Computed values

Formula	Space group	System	Theory	n(589 nm) with excitonic effects	measured
C$_4$S$_6$	P2$_1$/c, monoclinic	-	G0W0+BSE	2.453	-
CuS$_2$Y	P3m1, trigonal	-	HSE06+BSE	3.091	-
HfZr3O8	I-42m	-	HSE06+BSE	2.298	-
BaO$_6$P$_2$	P$\bar{3}$1m, trigonal	on the lattice of RaP2O6	HSE06+BSE	1.848	unstrained BaO6P2 (amorphous): refractive index 1.5899 (at 546.06 nm, melt-quenched glass)
BiNbO$_4$	C2/c, monoclinic	-	HSE06+BSE	2.632	-
CsLiSe	P-6m2	on the lattice of CsLiS	HSE06+BSE	2.311	-
ordered Ba$_{0.5}$Sr$_{2.5}$SiO$_5$	Fmm2, orthorhombic	-2.4% biaxial strain in the (001) plane	G0W0+BSE	1.881	-
CsKBrI	R3m	+1% uniaxial strain along [0001]	HSE06+BSE	1.884	-